Simulation summary

When gaseous Co(CO)2(NO)(PMe3)⁺ (doublet, cation of: dicarbonyl(nitrosyl)(trimethylphosphine)cobalt) is calculated with ωB97X-D3(BJ), the C–Co–P valence angle is 95 ° and the N–Co–P valence angle is 93 °.